First-principles data

r2SCAN run on Sc₅Se₂ in C2/c finished: resistivity at 300 K = 275 μΩ cm
r2SCAN run on TmNbO4 in C2/c finished: lattice thermal conductivity in its best direction at 300 K by the Boltzmann equation in r2SCAN = 5.83 W/(m K)
r2SCAN run on TiCa₄N₄ in P1̄ finished: energy of formation = -1.4 eV per atom
Boltzmann equation in r²SCAN run on PtAlO4 in Cmmm, temperature: 300 (remark: without scattering by electrons; metallic, and in good metals electrons carry most of the heat; the lattice part leaves out scattering by electrons, so may be too high) finished: mean lattice thermal conductivity in r2SCAN at 300 K = 63.9 W/(m K), lattice thermal conductivity in its worst direction at 300 K by the Boltzmann equation in r2SCAN = 27.55 W/(m K), ratio of the best direction's lattice thermal conductivity to the worst's at 300 K by the Boltzmann equation in r2SCAN = 3.92
r2SCAN run on gamma-C2S in Pnma finished: shear modulus = 53 GPa, Young's modulus = 135 GPa [experiment: Ca2SiO4 (phase not stated): Young's modulus 140 GPa]
r2SCAN run on DyNaO₂ in I4₁/amd finished: bulk modulus = 109 GPa
r²SCAN+rVV10 run on CaAl2O4 in P21 finished: computed band gap = 5.0 eV
r²SCAN+rVV10 run on Sr₃S₅H₄ in P3̄m1 finished: net moment = 0.0 μB per atom